First-principles data

Co<sub>7</sub>O<sub>12</sub> [No. 148] / r2SCAN+rVV10 / largest atom-resolved magnetic moment: 0.36 Bohr magnetons / μ<sub>0M</sub>: 0.22 T / abs(P(E<sub>F</sub>)): 100 % / lowest energy among non-FM spin configurations, referenced to FM: 75 meV per magnetic atom
Rb<sub>4</sub>CuO<sub>4</sub> [No. 12] / DFT (r2SCAN) / largest atom-resolved magnetic moment: 0.23 Bohr magnetons / μ<sub>0M</sub>: 0.06 T / lowest energy among non-FM spin configurations, referenced to FM: 0.0 meV per magnetic atom
LaFeMoO6 [P21/m] / DFT (r2SCAN) / largest atom-resolved magnetic moment: 3.86 Bohr magnetons / μ<sub>0M</sub>: 0.00 T / lowest energy among non-FM spin configurations, referenced to FM: -19 meV per magnetic atom
Sr2FeGaO5 [Ima2] / r2SCAN+U / largest atom-resolved magnetic moment: 3.91 Bohr magnetons / μ<sub>0M</sub>: 0.00 T / lowest energy among non-FM spin configurations, referenced to FM: -197 meV per magnetic atom
FeSb<sub>2</sub>O<sub>6</sub> [No. 136] / r2SCAN+U (remark: the magnetic order is undecided) / largest atom-resolved magnetic moment: 3.47 Bohr magnetons / μ<sub>0M</sub>: 0.00 T / abs(P(E<sub>F</sub>)): 0.0 % / lowest energy among non-FM spin configurations, referenced to FM: -4 meV per magnetic atom
CoMn<sub>2</sub>F<sub>6</sub> [No. 14] / r2SCAN+U / largest atom-resolved magnetic moment: 4.22 Bohr magnetons / μ<sub>0M</sub>: 0.00 T / lowest energy among non-FM spin configurations, referenced to FM: -19 meV per magnetic atom
Fe<sub>2</sub>GeS<sub>4</sub> [No. 121] / r2SCANh / largest atom-resolved magnetic moment: 3.42 Bohr magnetons / μ<sub>0M</sub>: 0.00 T / lowest energy among non-FM spin configurations, referenced to FM: -63 meV per magnetic atom [experiment: Fe2GeS4 (phase not stated): ordered moment 3.98 μB (for Fe, 4.2 K, Fe I site)]
CsMn<sub>2</sub>F<sub>6</sub> [No. 74] / PBE+U / largest atom-resolved magnetic moment: 4.15 Bohr magnetons / μ<sub>0M</sub>: 0.66 T / lowest energy among non-FM spin configurations, referenced to FM: 6 meV per magnetic atom
CsMn2O3 [C2221] / r2SCAN+U (remark: the magnetic order is undecided) / largest atom-resolved magnetic moment: 3.87 Bohr magnetons / μ<sub>0M</sub>: 0.00 T / lowest energy among non-FM spin configurations, referenced to FM: -52 meV per magnetic atom
Na5Fe3O8 [P-1] / r2SCAN+U / largest atom-resolved magnetic moment: 3.96 Bohr magnetons / μ<sub>0M</sub>: 0.00 T / lowest energy among non-FM spin configurations, referenced to FM: -18 meV per magnetic atom
NaPdCrF<sub>6</sub> [No. 146] / r2SCAN+rVV10 (remark: the magnetic order is undecided) / largest atom-resolved magnetic moment: 2.32 Bohr magnetons / μ<sub>0M</sub>: 0.10 T / lowest energy among non-FM spin configurations, referenced to FM: -18 meV per magnetic atom
NaPrMn2Se4 [Imma] / DFT (r2SCAN) (remark: 4f moments left out) / largest atom-resolved magnetic moment: 4.47 Bohr magnetons / μ<sub>0M</sub>: 0.00 T / lowest energy among non-FM spin configurations, referenced to FM: -7 meV per magnetic atom
NiCoMnF<sub>6</sub> [No. 163] / r2SCAN+U / largest atom-resolved magnetic moment: 4.26 Bohr magnetons / μ<sub>0M</sub>: 0.67 T / lowest energy among non-FM spin configurations, referenced to FM: -27 meV per magnetic atom
NbTe<sub>2</sub> [No. 164] / r2SCAN+D4 / largest atom-resolved magnetic moment: 0.16 Bohr magnetons / μ<sub>0M</sub>: 0.01 T / abs(P(E<sub>F</sub>)): 2 % / lowest energy among non-FM spin configurations, referenced to FM: 0.0 meV per magnetic atom
PrFe<sub>2</sub>SiC [No. 63] / DFT (PBE) (remark: 4f moments left out) / largest atom-resolved magnetic moment: 0.79 Bohr magnetons / μ<sub>0M</sub>: 0.00 T / abs(P(E<sub>F</sub>)): 0.0 % / lowest energy among non-FM spin configurations, referenced to FM: -7 meV per magnetic atom
CrSn2TaO6 [R3] / r2SCAN+rVV10 / largest atom-resolved magnetic moment: 2.37 Bohr magnetons / μ<sub>0M</sub>: 0.00 T / lowest energy among non-FM spin configurations, referenced to FM: -2 meV per magnetic atom
Ba<sub>5</sub>CdGe<sub>3</sub> [No. 193] / DFT (r2SCAN) / largest atom-resolved magnetic moment: 0.16 Bohr magnetons / μ<sub>0M</sub>: 0.03 T / abs(P(E<sub>F</sub>)): 26 % / lowest energy among non-FM spin configurations, referenced to FM: 2 meV per magnetic atom
Heusler GdPd<sub>2</sub>Bi / DFT (r2SCAN) / largest atom-resolved magnetic moment: 7.07 Bohr magnetons / μ<sub>0M</sub>: 0.00 T / abs(P(E<sub>F</sub>)): 0.0 % / lowest energy among non-FM spin configurations, referenced to FM: -4 meV per magnetic atom
Ti5Ga4 [P63/mcm] / DFT (r2SCAN) (remark: the magnetic order is undecided) / largest atom-resolved magnetic moment: 0.65 Bohr magnetons / μ<sub>0M</sub>: 0.20 T / abs(P(E<sub>F</sub>)): 0.0 % / lowest energy among non-FM spin configurations, referenced to FM: 0.0 meV per magnetic atom
Ti<sub>6</sub>WB<sub>2</sub> [No. 65] / DFT (r2SCAN) / largest atom-resolved magnetic moment: 0.59 Bohr magnetons / μ<sub>0M</sub>: 0.00 T / abs(P(E<sub>F</sub>)): 0.0 % / lowest energy among non-FM spin configurations, referenced to FM: -4 meV per magnetic atom
PuMnH8 [Fm-3m] / DFT (r2SCAN) / largest atom-resolved magnetic moment: 4.75 Bohr magnetons / μ<sub>0M</sub>: 0.83 T / abs(P(E<sub>F</sub>)): 93 % / lowest energy among non-FM spin configurations, referenced to FM: 15 meV per magnetic atom
beta-TiCl<sub>3</sub> [No. 193] / r2SCAN+rVV10 / largest atom-resolved magnetic moment: 0.55 Bohr magnetons / μ<sub>0M</sub>: 0.00 T / lowest energy among non-FM spin configurations, referenced to FM: -32 meV per magnetic atom
NbMnNi<sub>2</sub>Sb<sub>2</sub> [No. 115] / r2SCAN+rVV10 / largest atom-resolved magnetic moment: 4.10 Bohr magnetons / μ<sub>0M</sub>: 0.59 T / abs(P(E<sub>F</sub>)): 0.0 % / lowest energy among non-FM spin configurations, referenced to FM: 31 meV per magnetic atom
Co<sub>4</sub>Fe<sub>5</sub>Ga<sub>3</sub>O<sub>16</sub> [No. 6] / r2SCAN+U / largest atom-resolved magnetic moment: 3.99 Bohr magnetons / μ<sub>0M</sub>: 1.22 T / lowest energy among non-FM spin configurations, referenced to FM: -32 meV per magnetic atom